Formula, Symmetry, Method, Gap slope with pressure [meV/GPa], Calculated gap slope with log volume [eV], Calculated least direct gap slope with log volume [eV], Hydrostatic bulk modulus [GPa]
SrGa2Te2Se2, Cccm, r2SCAN+rVV10, -41.4, 1.29, 0.64, 31.1